Relaxed structures from a DFT study of Cu on In's site in InAlP2 (P-4m2)

They can include metastable forms and reference structures, such as a clean host or a free molecule. Learned potentials proposed many of the starting structures, and made any amorphous part.

A periodic cell (Al12CuIn11P24, charge -2), relaxed in r2SCAN with forces of up to 0.13 eV/Å left:
48
Lattice="-4.0164 -8.0328 -5.6938 4.0164 -8.0328 5.6938 -8.0328 4.0164 5.6938" pbc="T T T"
Al -2.083 -10.042 -2.904
Al -5.953 -6.031 -2.911
Al -2.081 -6.027 -2.905
P -1.996 -12.047 -1.569
P -6.026 -8.031 -1.564
P -2.017 -8.035 -1.566
P -6.036 -4.03 -1.569
P -2.005 -4.02 -1.569
In -8.123 -4.021 -0.071
In -3.994 -12.065 -0.001
In 0.001 -12.126 0.048
In -4.022 -8.046 -0.001
In -0.012 -8.031 -0.003
Cu -12.04 -4.017 0.004
In -4.019 -4 -0.016
In -0.008 -3.938 0.047
P 0 -14.232 1.427
P -0.003 -1.833 1.43
P -8.05 -6.013 1.54
P -4.02 -6.021 1.549
P -8.047 -2.024 1.538
P -4.026 -10.053 1.567
P 0.02 -10.04 1.558
P 0.014 -6.02 1.558
P -4.009 -1.996 1.55
Al -1.995 -10.045 2.843
Al -6.043 -6.036 2.84
Al -1.997 -6.032 2.845
Al -6.032 -1.998 2.83
Al -1.936 -1.994 2.787
Al -6.041 -10.115 2.899
Al 2.02 -9.97 2.911
Al 2.018 -6.094 2.907
P -6.03 -8.045 4.136
P -1.984 -8.036 4.148
P -6.024 -4.017 4.131
P -1.993 -4.006 4.121
P -6.042 0.006 4.135
P -6.216 -12.053 4.248
P 2.201 -8.03 4.262
In -4.011 -8.031 5.696
In 0.103 -8.02 5.655
In -4.003 -4.014 5.69
In -4.023 0.001 5.686
P -4.017 -6.02 7.248
P -4.02 -2.007 7.245
P -0.002 -6.027 7.262
Al -2.014 -5.959 8.589

A periodic cell (Al12CuIn11P24, atomic moments summing to 1.2 μB), relaxed in r2SCAN with forces of up to 0.13 eV/Å left:
48
Lattice="-4.0164 -8.0328 -5.6938 4.0164 -8.0328 5.6938 -8.0328 4.0164 5.6938" pbc="T T T"
Al -2.036 -10.011 -2.859
Al -2.04 -6.051 -2.859
Al -6.011 -6.05 -2.859
P -1.998 -12.043 -1.562
P -6.073 -4.035 -1.556
P -2.039 -4.025 -1.558
P -6.038 -8.032 -1.534
P -2.017 -8.034 -1.522
In -3.997 -12.054 0.003
In -4.033 -8.046 0.027
In -8.145 -4.023 -0.022
In -4.05 -4.016 0.008
In -0.01 -3.931 0
P -0.009 -14.249 1.48
P -8.055 -6.018 1.549
P -8.057 -2.015 1.534
P -0.006 -1.81 1.475
P -4.021 -10.061 1.581
P 0.02 -10.068 1.563
P -4.011 -6.026 1.566
P 0.031 -5.999 1.557
P -4.014 -2 1.55
Al -6.035 -6.026 2.84
Al -1.983 -6.018 2.845
Al -6.042 -2.007 2.829
Al -1.986 -1.976 2.83
Al -6.055 -10.072 2.858
Al -1.996 -10.055 2.852
P -6.007 -8.045 4.129
P -1.934 -8.035 4.134
P -6.026 -4.014 4.125
P -1.977 -3.998 4.118
P -6.048 0.005 4.122
P -6.243 -12.058 4.193
P 2.22 -8.035 4.204
Cu -8.028 -12.042 5.692
In -8.01 -8.115 5.695
In -3.977 -8.043 5.671
In 0.115 -8.025 5.693
In -8.023 -4.019 5.694
In -4.002 -4.007 5.661
In -4.045 0.015 5.684
P -4.016 -6.025 7.202
P -4.011 -2.001 7.214
P -0.006 -6.018 7.26
Al -2.045 -6.004 8.538
Al -5.986 -6.013 8.553
Al -5.978 -2.024 8.554

A periodic cell (Al12CuIn11P24, charge +2, atomic moments summing to 1.1 μB), relaxed in r2SCAN with forces of up to 0.18 eV/Å left:
48
Lattice="-4.0164 -8.0328 -5.6938 4.0164 -8.0328 5.6938 -8.0328 4.0164 5.6938" pbc="T T T"
P -4.025 -6.826 -3.954
P -4.038 -9.08 -3.93
Al -1.977 -9.87 -2.796
Al -6.092 -6.126 -2.801
P -2.07 -12.002 -1.625
P -6.054 -4.067 -1.586
P -2.107 -4.072 -1.638
P -6.123 -8.011 -1.386
P -1.953 -8.013 -1.35
In -8.121 -4.039 -0.054
In -4.018 -12.037 0.013
In -4.068 -4.034 0.016
In -4.051 -8.029 0.074
P -8.035 -2.042 1.517
P -4.015 -1.994 1.515
P -4.02 -10.063 1.584
P 0.023 -10.115 1.615
P -8.063 -5.979 1.578
P -4.022 -6.01 1.585
P 0.024 -6.001 1.613
Al -6.052 -10.08 2.825
Al -6.022 -2.032 2.807
Al -2.022 -10.065 2.865
Al -6.034 -6.007 2.851
Al -2.018 -5.995 2.863
Al -9.991 -2.15 2.865
Al -2.082 -1.861 2.886
P -6.186 -12.084 4.119
P -5.963 -8.065 4.104
P 2.169 -8.061 4.127
P -1.941 -8.033 4.112
P -6.012 -4.009 4.141
P -1.95 -3.94 4.077
P -6.001 0.01 4.087
In -8.065 -0.357 5.405
In -8.025 -7.813 5.465
In -3.972 -3.992 5.63
In -3.953 -8.062 5.679
In 0.101 -8.036 5.653
In -7.94 -4.045 5.779
In -4.115 0.024 5.794
P -3.991 -6.028 7.158
P 0.007 -6.038 7.212
P -4.019 -2.023 7.227
Al -5.938 -6.037 8.508
Al -2.028 -6.013 8.475
Al -5.962 -2.02 8.543
Cu -4.01 -3.974 11.116

A periodic cell (Al12CuIn11P24, charge +4), relaxed in r2SCAN with forces of up to 0.11 eV/Å left:
48
Lattice="-4.0164 -8.0328 -5.6938 4.0164 -8.0328 5.6938 -8.0328 4.0164 5.6938" pbc="T T T"
Al -6.23 -6.152 -2.864
P -2.063 -11.88 -1.579
P -6.062 -4.122 -1.602
P -6.027 -8.092 -1.545
P -2 -8.046 -1.481
P -2.033 -4.101 -1.464
In -4.049 -8.026 0.029
Cu -11.78 -4.214 0.014
In -8.098 -4.054 -0.042
In -4.12 -4.092 0.041
In 0.06 -3.984 0.085
P -0.731 -14.303 0.875
P -0.019 -10.109 1.545
P -7.944 -2.007 1.477
P -0.025 -1.838 1.5
P -3.98 -10.048 1.57
P -3.972 -6.06 1.602
P -8.033 -6.031 1.557
P 0.098 -6.036 1.638
P -3.978 -2.06 1.558
Al -5.976 -10.041 2.816
Al -5.998 -6.016 2.834
Al -10.045 -5.905 2.788
Al -5.978 -2.019 2.838
Al -2.009 -10.112 2.871
Al -1.944 -6.051 2.881
Al -1.977 -2.048 2.868
Al -9.55 -2.064 3.136
P -1.874 -8.086 4.123
P -5.958 -8.044 4.116
P -6.03 -4.013 4.127
P -1.999 -4.041 4.137
P -6.05 -0.008 4.148
P -6.215 -12.037 4.164
P 2.341 -7.236 4.906
In -8.005 -8.001 5.536
In -3.916 -8.014 5.616
In -4.025 -3.964 5.634
In -7.961 -4.015 5.734
In -0.033 -4 5.703
In -4.025 0.027 5.662
In 0.023 -8.064 5.803
P -4.048 -5.999 7.187
P -3.956 -1.994 7.244
P -0.183 -5.992 7.282
Al -6.019 -6.547 8.224
Al -2.144 -6.035 8.571
Al -5.891 -1.813 8.562

A periodic cell (Al12CuIn11P24, charge -1, atomic moments summing to 0.6 μB), relaxed in r2SCAN with forces of up to 0.13 eV/Å left:
48
Lattice="-4.0164 -8.0328 -5.6938 4.0164 -8.0328 5.6938 -8.0328 4.0164 5.6938" pbc="T T T"
Al -2.043 -10.013 -2.878
Al -5.994 -6.056 -2.883
Al -2.038 -6.049 -2.882
P -2.007 -12.048 -1.579
P -6.027 -4.038 -1.576
P -2.021 -4.018 -1.578
P -6.04 -8.034 -1.536
P -2.009 -8.031 -1.535
In -8.1 -4.021 -0.064
In -3.998 -12.061 -0.001
In -4.026 -8.044 0.014
In -4.025 -4.008 -0.006
In -0.009 -3.91 0.002
P 0.001 -14.273 1.469
P 0.015 -10.073 1.544
P -8.042 -6.007 1.547
P 0.016 -5.989 1.549
P -8.037 -2.023 1.536
P -4.019 -1.996 1.547
P -0.01 -1.792 1.473
P -4.024 -10.057 1.565
P -4.02 -6.022 1.555
Al -2 -10.053 2.839
Al -6.038 -6.032 2.846
Al -1.999 -6.026 2.84
Al -6.034 -1.998 2.836
Al -1.982 -1.977 2.816
Al -6.036 -10.106 2.885
Al 2.022 -9.987 2.88
Al 2.024 -6.083 2.886
P -6.018 -8.051 4.133
P -1.984 -8.037 4.132
P -6.02 -4.013 4.134
P -1.987 -4.003 4.116
P -6.035 0.016 4.133
P -6.187 -12.051 4.243
P 2.165 -8.038 4.247
In -8.027 -8.136 5.698
In -4.001 -8.033 5.693
In 0.074 -8.025 5.659
In -8.026 -4.015 5.698
In -3.999 -4.009 5.682
In -4.036 0.004 5.706
P -4.013 -6.017 7.236
P -4.016 -2.01 7.246
P -0.007 -6.027 7.253
Al -2.018 -5.963 8.572
Cu -4.016 -4.016 11.366

A periodic cell (Al12CuIn11P24, charge +1, atomic moments summing to 0.6 μB), relaxed in r2SCAN with forces of up to 0.12 eV/Å left:
48
Lattice="-4.0164 -8.0328 -5.6938 4.0164 -8.0328 5.6938 -8.0328 4.0164 5.6938" pbc="T T T"
Al -2.012 -9.99 -2.847
Al -6.036 -6.064 -2.842
Al -2.016 -6.066 -2.847
P -2.003 -12.043 -1.564
P -6.069 -4.041 -1.56
P -2.053 -4.02 -1.562
P -6.042 -8.031 -1.517
P -2.016 -8.031 -1.499
In -4.001 -12.05 0.004
In -4.038 -8.044 0.043
In -8.143 -4.026 -0.024
In -4.059 -4.02 0.017
P -0.009 -14.288 1.501
P -8.053 -2.017 1.538
P -4.021 -1.998 1.546
P -0.007 -1.77 1.497
P -4.018 -10.066 1.581
P 0.017 -10.081 1.559
P -8.047 -6.021 1.558
P -4.008 -6.024 1.57
P 0.032 -5.983 1.555
Al -6.05 -10.07 2.846
Al -6.026 -6.027 2.842
Al -1.985 -6.013 2.845
Al -6.042 -2.009 2.831
Al -2.014 -1.958 2.843
Al -2.001 -10.059 2.854
P -6.001 -8.053 4.13
P -1.929 -8.035 4.126
P -6.022 -4.015 4.124
P -1.969 -3.992 4.109
P -6.048 0.012 4.122
P -6.247 -12.063 4.201
P 2.216 -8.037 4.207
In -3.998 -4.005 5.649
In -8.005 -8.128 5.669
In -3.969 -8.05 5.668
In 0.107 -8.026 5.695
In -8.009 -4.018 5.687
In -4.053 0.016 5.688
In -8.049 0.101 5.662
P -4.015 -6.021 7.196
P -4.008 -2.006 7.218
P -0.008 -6.019 7.253
Al -5.984 -6.021 8.532
Al -2.048 -6.007 8.524
Al -5.974 -2.016 8.538
Cu -4.017 -4.007 11.375

A periodic cell (Al12CuIn11P24, charge +3, atomic moments summing to 0.6 μB), relaxed in r2SCAN with forces of up to 0.10 eV/Å left:
48
Lattice="-4.0164 -8.0328 -5.6938 4.0164 -8.0328 5.6938 -8.0328 4.0164 5.6938" pbc="T T T"
P -4.042 -9.087 -3.867
P -4.037 -6.931 -3.868
Al -6.139 -6.128 -2.811
P -2.105 -4.079 -1.658
P -2.069 -11.982 -1.623
P -6.057 -4.081 -1.6
P -6.117 -8.03 -1.391
P -1.958 -8.014 -1.348
In -8.121 -4.042 -0.067
In -4.021 -12.024 0.01
In -4.064 -4.044 -0.006
In -4.053 -8.034 0.082
P -8.027 -2.047 1.501
P -4.026 -2.002 1.491
P -4.03 -10.068 1.599
P 0.021 -10.082 1.636
P -8.042 -5.982 1.566
P -4.004 -6.006 1.572
P 0.033 -5.981 1.633
Al -6.064 -10.067 2.831
Al -6.008 -5.999 2.834
Al -6.019 -2.038 2.799
Al -2.032 -10.062 2.87
Al -2.016 -6.002 2.867
Al -9.976 -5.863 2.891
Al -9.961 -2.149 2.85
Al -2.124 -1.896 2.88
P -6.204 -12.091 4.134
P -5.957 -8.047 4.098
P -1.946 -8.034 4.112
P -6.016 -4.01 4.136
P -1.957 -3.948 4.08
P -6.002 0.004 4.076
P 2.191 -8.049 4.155
In -8.012 -7.668 5.414
In -8.061 -0.391 5.389
In 0.094 -8.036 5.644
In -3.98 -3.996 5.626
In -3.952 -8.056 5.68
In -7.938 -4.011 5.787
In -4.114 0.022 5.781
P -4.001 -6.023 7.157
P -0.017 -6.037 7.198
P -4.016 -2.025 7.227
Al -5.928 -6.026 8.513
Al -2.044 -6.019 8.467
Al -5.943 -2.006 8.552
Cu -3.998 -4.016 11.158

A periodic cell (Al12CuIn11P24, charge +1, atomic moments summing to 0.6 μB), relaxed in r2SCAN with forces of up to 0.16 eV/Å left:
48
Lattice="-4.0164 -8.0328 -5.6938 4.0164 -8.0328 5.6938 -8.0328 4.0164 5.6938" pbc="T T T"
P -3.938 -6.248 -4.181
Al -5.917 -6.129 -2.853
Al -2.016 -10.028 -2.84
P -1.944 -4.058 -1.552
P -1.978 -12.045 -1.532
P -6.036 -8.118 -1.513
P -1.964 -8.081 -1.467
P -5.857 -4.163 -1.489
In -8.076 -7.948 -0.028
In -4.037 -7.921 -0.044
In -7.922 -3.962 -0.037
In -0.005 -12.142 0.085
In 0.053 -8.043 0.075
In -3.885 -4.114 0.07
Cu -0.391 -0.028 0.246
P -8.055 -5.958 1.529
P -8.003 -1.989 1.543
P 0.03 -1.85 1.523
P 0.025 -10.085 1.61
P 0.017 -5.984 1.574
P -3.962 -2.082 1.576
P -3.997 -6.108 1.674
P -4.141 -10.538 2.021
Al -6.287 -9.733 2.849
Al -1.946 -2.068 2.848
Al -5.994 -1.941 2.836
Al -1.946 -6.091 2.906
Al 1.998 -6.05 2.898
Al -6.074 -5.923 2.873
Al -10.004 -2.065 2.858
Al -1.92 -10.168 2.99
P -5.399 -11.77 3.524
P -6.008 0.122 4.081
P -1.92 -8.11 4.172
P 2.254 -8.065 4.168
P -6.048 -7.879 4.217
P -1.964 -4.061 4.163
P -6.019 -3.927 4.155
In 0.186 -8.18 5.624
In -3.956 -8.017 5.685
In 0.048 -4.146 5.704
In -3.993 -3.987 5.68
In -7.976 0.091 5.693
P 0.142 -6.19 7.179
P -3.975 -5.996 7.212
P -4.128 -1.929 7.177
Al -1.89 -5.986 8.361
Al -5.951 -6.038 8.569

A periodic cell (Al24CuIn23P48, charge -2), relaxed in r2SCAN:
96
Lattice="0 8.0328 11.3876 8.0328 -12.0491 0 8.0328 12.0491 0" pbc="T T T"
In 3.999 -4.002 0
In 8.034 -4.032 0.005
In 12.068 -4.003 0.001
Cu 0.003 0.004 0.007
In 4.003 4.003 0.002
In 8.034 4.034 0.007
In 12.065 4.003 0.002
In 8.034 -8.143 0.06
In 8.033 8.144 0.056
P 8.034 10.227 1.444
P 8.034 -10.227 1.451
P 8.032 -6.045 1.545
P 3.996 -1.993 1.545
P 12.07 -1.995 1.546
P 3.998 1.991 1.545
P 12.069 1.992 1.546
P 4.016 6.024 1.548
P 8.034 6.047 1.546
P 12.05 6.024 1.547
P 8.033 -2.012 1.554
P 8.033 2.011 1.554
Al 10.035 -6.026 2.848
Al 6.003 -2.004 2.834
Al 10.06 -2.004 2.835
Al 1.935 1.994 2.795
Al 6.004 2.003 2.834
Al 10.06 2.005 2.836
Al 14.131 1.994 2.795
Al 6.028 6.026 2.848
Al 10.037 6.027 2.847
Al 6.101 10.055 2.792
Al 9.964 10.055 2.792
Al 6.028 -6.026 2.85
P 6.027 -4.011 4.141
P 10.043 -4.011 4.14
P 2.009 -0.002 4.136
P 6.025 0 4.145
P 10.043 0.001 4.146
P 14.061 -0.002 4.139
P 2.001 4.006 4.129
P 6.02 4.011 4.145
P 10.05 4.013 4.145
P 14.067 4.005 4.129
P 6.031 8.042 4.128
P 10.039 8.043 4.128
In 8.034 -8.018 5.696
In 8.035 -4.019 5.708
In 4.004 -0.012 5.697
In 8.034 -0.016 5.707
In 12.065 -0.013 5.697
In 3.998 4.027 5.698
In 8.035 4.021 5.695
In 12.07 4.028 5.699
In 4.029 8.036 5.694
In 8.035 8.034 5.683
In 12.04 8.035 5.694
In 8.035 12.046 5.684
P 4.017 2.008 7.246
P 8.033 2.011 7.248
P 12.047 2.008 7.246
P 8.033 6.03 7.25
P 8.034 10.037 7.249
P 8.032 14.055 7.244
P 8.034 -6.024 7.254
P 8.032 -2.015 7.256
P 4.003 6.033 7.257
P 12.062 6.034 7.258
P 4.002 10.032 7.259
P 12.063 10.033 7.259
Al 6.016 6.033 8.546
Al 10.048 6.034 8.547
Al 6.018 10.033 8.543
Al 10.047 10.032 8.544
Al 6.037 -2.085 8.601
Al 10.025 -2.084 8.601
Al 6.023 1.991 8.556
Al 10.04 1.991 8.556
Al 1.993 6.099 8.599
Al 14.072 6.099 8.598
Al 6.025 14.073 8.551
Al 10.037 14.073 8.552
P 6.042 -0.018 9.841
P 10.026 -0.018 9.842
P 1.993 4.031 9.839
P 6.025 4.014 9.838
P 10.044 4.015 9.837
P 14.074 4.032 9.838
P 10.042 12.05 9.837
P 6.026 12.05 9.837
P 1.814 8.031 9.946
P 6.009 8.034 9.852
P 10.062 8.034 9.854
P 14.254 8.03 9.944
In 3.904 8.032 11.33
In 12.166 8.032 11.332
In 8.035 8.032 11.382

A periodic cell (Al24CuIn23P48, atomic moments summing to 1.2 μB), relaxed in r2SCAN:
96
Lattice="0 8.0328 11.3876 8.0328 -12.0491 0 8.0328 12.0491 0" pbc="T T T"
In 8.037 -8.157 0.018
In 4.008 -4.007 -0.001
In 8.033 -4.043 -0.001
In 12.058 -4.008 0.002
Cu 0.022 -0.001 0.008
In 4.008 4.011 0.002
In 12.06 4.012 0.002
In 8.034 8.159 0.012
P 8.02 -10.246 1.496
P 8.031 -6.083 1.533
P 3.994 -1.995 1.543
P 8.03 -2.013 1.541
P 12.063 -1.999 1.548
P 3.998 1.998 1.547
P 12.064 2.001 1.549
P 4.019 6.024 1.547
P 12.048 6.026 1.547
P 8.032 6.087 1.538
P 8.019 10.241 1.492
P 8.033 2.027 1.55
Al 6.024 -6.038 2.838
Al 10.037 -6.038 2.835
Al 6.011 -2.001 2.831
Al 10.045 -2.002 2.833
Al 1.976 1.971 2.83
Al 6.011 2.013 2.839
Al 10.05 2.014 2.842
Al 14.08 1.972 2.838
Al 6.026 6.042 2.843
Al 10.037 6.041 2.843
Al 6.049 10.071 2.835
Al 10.005 10.076 2.828
P 6.02 -4.017 4.122
P 10.049 -4.02 4.121
P 6.02 0.003 4.137
P 10.045 0.003 4.138
P 2.001 3.997 4.122
P 6.023 4.028 4.14
P 10.047 4.029 4.146
P 14.061 3.998 4.127
P 6.035 8.051 4.133
P 10.028 8.055 4.129
P 2.016 -0.006 4.177
P 14.047 -0.007 4.178
In 8.033 -8.041 5.678
In 8.035 -4.012 5.669
In 4.033 -0.007 5.72
In 8.033 0.013 5.678
In 12.036 -0.001 5.717
In 4.004 4.017 5.691
In 8.033 4.025 5.695
In 12.063 4.019 5.7
In 4.021 8.043 5.683
In 8.032 8.034 5.696
In 12.046 8.042 5.68
In 8.03 12.043 5.714
P 8.036 -6.025 7.21
P 8.038 -2.001 7.213
P 8.032 2.012 7.244
P 4.001 6.038 7.244
P 4.018 2.013 7.255
P 12.045 2.013 7.26
P 8.034 6.031 7.255
P 12.072 6.045 7.255
P 4 10.03 7.263
P 8.035 10.028 7.264
P 12.076 10.019 7.271
P 8.034 14.063 7.25
Al 6.011 6.031 8.543
Al 10.052 6.033 8.547
Al 1.979 6.061 8.547
Al 6.027 14.067 8.55
Al 6.074 -2.035 8.561
Al 10.01 -2.039 8.552
Al 6.028 2.004 8.55
Al 10.033 2.004 8.553
Al 14.1 6.057 8.554
Al 6.014 10.037 8.55
Al 10.053 10.036 8.553
Al 10.038 14.07 8.552
P 6.037 -0.014 9.839
P 10.034 -0.017 9.836
P 2.002 4.04 9.834
P 6.024 4.017 9.837
P 10.045 4.018 9.839
P 14.066 4.036 9.836
P 6.021 12.054 9.839
P 10.047 12.053 9.839
P 1.796 8.036 9.886
P 5.979 8.034 9.851
P 10.087 8.034 9.857
P 14.275 8.034 9.908
In 3.895 8.036 11.362
In 8.03 8.04 11.378
In 12.167 8.033 11.37
In 8.034 12.085 11.386

A periodic cell (Al24CuIn23P48, charge -1, atomic moments summing to 0.6 μB), relaxed in r2SCAN:
96
Lattice="0 8.0328 11.3876 8.0328 -12.0491 0 8.0328 12.0491 0" pbc="T T T"
In 8.038 -8.178 0.018
In 4.006 -4.001 0.004
In 8.034 -4.047 0.003
In 12.059 -4.004 0.004
In 4.009 4.005 0.004
In 12.06 4.004 0.005
In 8.033 4.053 0.001
In 8.029 8.184 0.016
P 8.044 -10.263 1.492
P 8.032 -6.091 1.53
P 4.004 -1.989 1.544
P 8.031 -2.02 1.55
P 12.056 -1.994 1.546
P 4.01 1.992 1.545
P 8.033 2.022 1.547
P 12.06 1.989 1.543
P 4.016 6.024 1.546
P 12.049 6.024 1.546
P 8.031 6.093 1.529
P 8.024 10.264 1.49
Al 6.027 -6.041 2.841
Al 10.035 -6.04 2.84
Al 6.009 -2.006 2.837
Al 10.049 -2.007 2.838
Al 1.979 1.976 2.821
Al 6.014 2.009 2.838
Al 10.052 2.008 2.836
Al 14.094 1.967 2.815
Al 6.027 6.04 2.839
Al 10.035 6.041 2.838
Al 6.054 10.074 2.819
Al 10.001 10.082 2.815
P 6.026 -4.022 4.129
P 10.04 -4.023 4.129
P 6.028 0.001 4.143
P 10.038 0.001 4.144
P 2.003 3.998 4.129
P 6.025 4.024 4.137
P 10.043 4.023 4.135
P 14.068 3.991 4.123
P 6.032 8.052 4.123
P 10.032 8.056 4.119
P 2.023 0.001 4.168
P 14.049 -0.003 4.167
In 8.033 -8.023 5.694
In 8.033 -4.019 5.693
In 4.026 -0.01 5.716
In 8.033 -0.011 5.704
In 12.043 -0.009 5.712
In 4.007 4.025 5.695
In 8.034 4.021 5.693
In 12.061 4.021 5.688
In 4.024 8.04 5.684
In 8.033 8.037 5.686
In 12.04 8.04 5.681
In 8.035 12.049 5.699
P 8.031 -6.021 7.244
P 8.034 -2.019 7.247
P 8.032 2.01 7.247
P 12.045 2.013 7.25
P 4.003 6.039 7.249
P 8.03 6.029 7.243
P 12.055 6.033 7.241
P 8.033 14.063 7.248
P 4.019 2.013 7.253
P 4.004 10.03 7.258
P 8.034 10.036 7.25
P 12.065 10.024 7.263
Al 6.017 6.03 8.542
Al 10.043 6.031 8.54
Al 6.02 10.037 8.544
Al 10.045 10.036 8.546
Al 6.024 14.075 8.549
Al 6.042 -2.085 8.585
Al 10.028 -2.076 8.579
Al 6.026 1.992 8.555
Al 10.036 1.997 8.553
Al 1.99 6.098 8.58
Al 14.063 6.09 8.57
Al 10.037 14.077 8.553
P 6.034 -0.031 9.837
P 10.038 -0.025 9.835
P 2.001 4.047 9.837
P 6.025 4.012 9.838
P 10.042 4.014 9.837
P 14.061 4.043 9.833
P 6.012 8.034 9.844
P 10.057 8.032 9.845
P 6.023 12.056 9.837
P 10.045 12.056 9.838
P 1.837 8.04 9.94
P 14.23 8.019 9.938
In 3.928 8.035 11.334
In 12.14 8.028 11.334
Cu 8.033 -4.014 11.384
In 8.034 8.032 11.381

A periodic cell (Al24CuIn23P48, charge +1, atomic moments summing to 0.6 μB), relaxed in r2SCAN:
96
Lattice="0 8.0328 11.3876 8.0328 -12.0491 0 8.0328 12.0491 0" pbc="T T T"
In 8.04 -8.171 0.003
In 4.012 -4.007 0.002
In 12.056 -4.008 0.002
Cu 0.016 0 0.006
In 4.012 4.011 0.002
In 12.062 4.011 0.003
P 8.031 -10.269 1.507
P 8.033 -6.098 1.531
P 3.999 -1.993 1.545
P 8.032 -2.015 1.541
P 12.062 -1.999 1.549
P 4.005 1.998 1.549
P 8.035 2.03 1.548
P 12.066 1.997 1.548
P 4.021 6.024 1.548
P 12.048 6.025 1.546
P 8.033 6.1 1.533
P 8.02 10.261 1.502
Al 6.023 -6.045 2.833
Al 10.04 -6.044 2.829
Al 6.015 -2 2.83
Al 10.044 -2.003 2.831
Al 1.993 1.963 2.838
Al 6.016 2.017 2.839
Al 10.051 2.013 2.838
Al 14.074 1.958 2.84
Al 6.027 6.05 2.837
Al 10.039 6.047 2.837
Al 6.038 10.081 2.839
Al 10.019 10.089 2.832
P 6.02 -4.021 4.116
P 10.05 -4.023 4.116
P 6.022 0.004 4.138
P 10.045 0.003 4.139
P 2.003 3.995 4.122
P 6.026 4.034 4.138
P 10.045 4.03 4.14
P 14.065 3.991 4.123
P 6.04 8.056 4.13
P 10.026 8.06 4.125
P 2.024 -0.006 4.192
P 14.045 -0.008 4.19
In 8.035 -4.014 5.656
In 4.044 -0.005 5.728
In 8.033 0.014 5.673
In 12.029 -0.001 5.721
In 0.001 4.004 5.673
In 4.008 4.016 5.689
In 8.034 4.025 5.69
In 12.06 4.012 5.689
In 4.021 8.045 5.675
In 8.034 8.034 5.694
In 12.047 8.044 5.672
In 8.032 12.044 5.718
P 8.036 -6.023 7.208
P 8.04 -2.007 7.21
P 8.034 2.009 7.246
P 3.999 6.042 7.243
P 12.069 6.04 7.246
P 4.023 2.016 7.261
P 12.046 2.015 7.265
P 8.034 6.027 7.255
P 4 10.028 7.265
P 8.036 10.027 7.266
P 12.079 10.013 7.273
P 8.036 14.068 7.255
Al 10.011 -2.04 8.544
Al 6.011 6.03 8.541
Al 10.052 6.031 8.543
Al 1.977 6.065 8.541
Al 14.095 6.057 8.539
Al 6.028 14.07 8.549
Al 6.076 -2.04 8.553
Al 6.032 2.004 8.551
Al 10.034 2.006 8.551
Al 6.015 10.037 8.55
Al 10.055 10.036 8.553
Al 10.04 14.073 8.554
P 6.038 -0.023 9.838
P 10.039 -0.024 9.836
P 2.007 4.05 9.836
P 6.024 4.016 9.838
P 10.046 4.017 9.84
P 14.062 4.046 9.835
P 5.98 8.034 9.849
P 6.02 12.057 9.839
P 10.053 12.055 9.839
P 1.791 8.04 9.897
P 10.089 8.031 9.853
P 14.279 8.028 9.911
In 8.034 3.987 11.381
In 3.901 8.037 11.36
In 8.032 8.039 11.371
In 12.165 8.031 11.366
In 8.036 12.089 11.375
In 8.034 16.207 11.382

A periodic cell (Al12CuIn11P24, charge +1, net moment 1 μB), relaxed in HSE06 with forces of up to 0.14 eV/Å left:
48
Lattice="-4.0164 -8.0328 -5.6938 4.0164 -8.0328 5.6938 -8.0328 4.0164 5.6938" pbc="T T T"
P -4.023 -6.263 -4.157
Al -6.053 -6.062 -2.831
P -2.011 -12.05 -1.563
P -2.058 -4.016 -1.56
P -6.042 -8.029 -1.508
P -2.009 -8.029 -1.493
P -6.072 -4.038 -1.548
In -4.003 -12.046 0.008
In -4.033 -8.044 0.04
In -8.147 -4.025 -0.022
In -4.058 -4.017 0.017
P 0.013 -10.1 1.55
P -8.041 -6.016 1.545
P 0.028 -5.967 1.547
P -8.045 -2.018 1.526
P -4.023 -1.996 1.542
P -0.003 -1.766 1.534
P -4.017 -10.06 1.575
P -4.015 -6.025 1.561
Al -6.05 -10.065 2.843
Al -6.028 -6.023 2.846
Al -1.991 -6.012 2.841
Al -6.042 -2.008 2.834
Al -2.003 -10.06 2.858
Al -10.022 -5.974 2.859
Al -10.027 -2.049 2.856
Al -2.029 -1.96 2.858
P -5.999 -8.052 4.133
P -1.926 -8.032 4.129
P -6.024 -4.011 4.136
P -1.969 -3.997 4.12
P -6.048 0.015 4.124
P -6.24 -12.066 4.18
P 2.208 -8.036 4.183
In -8.01 -8.142 5.654
In -3.968 -8.051 5.665
In 0.109 -8.03 5.69
In -8.009 -4.019 5.697
In -3.999 -4.007 5.656
In -4.055 0.018 5.691
In -8.051 0.111 5.651
P -4.014 -6.029 7.186
P -0.007 -6.024 7.237
P -4.004 -2.003 7.205
Al -5.984 -6.027 8.522
Al -2.046 -6.013 8.514
Al -5.971 -2.012 8.525
Cu -4.021 -4.009 11.376

A periodic cell (Al12CuIn11P24, net moment 2 μB), relaxed in HSE06:
48
Lattice="-4.0164 -8.0328 -5.6938 4.0164 -8.0328 5.6938 -8.0328 4.0164 5.6938" pbc="T T T"
Al -2.027 -10.015 -2.851
Al -2.032 -6.048 -2.852
Al -6.017 -6.042 -2.849
P -1.997 -12.048 -1.556
P -2.034 -4.02 -1.556
P -6.034 -8.03 -1.532
P -2.009 -8.034 -1.52
P -6.079 -4.029 -1.54
In -3.996 -12.053 0.004
In -4.027 -8.042 0.022
In 0.008 -8.034 0.01
Cu -12.046 -4.011 0.003
In -8.156 -4.021 -0.022
In -4.045 -4.013 0.003
In -0.016 -3.923 0.001
P -0.009 -14.241 1.503
P -8.052 -6.017 1.542
P 0.028 -5.987 1.547
P -8.053 -2.015 1.532
P -4.015 -2.002 1.547
P -0.004 -1.821 1.499
P -4.014 -10.056 1.57
P 0.015 -10.079 1.553
P -4.012 -6.022 1.556
Al -6.05 -10.067 2.849
Al -6.033 -6.025 2.841
Al -1.985 -6.019 2.843
Al -6.04 -2.005 2.833
Al -1.993 -1.982 2.839
Al -1.996 -10.053 2.857
P -6.015 -8.045 4.132
P -1.931 -8.032 4.143
P -6.03 -4.014 4.135
P -1.98 -4.005 4.129
P -6.054 0.011 4.127
P -6.24 -12.059 4.173
P 2.215 -8.035 4.185
In -8.014 -8.124 5.696
In -3.981 -8.049 5.665
In 0.123 -8.031 5.69
In -4.005 -4.009 5.666
In -4.044 0.016 5.68
P -4.017 -6.034 7.195
P 0 -6.025 7.246
P -4.011 -1.998 7.208
Al -5.99 -6.017 8.543
Al -2.042 -6.009 8.527
Al -5.982 -2.02 8.546
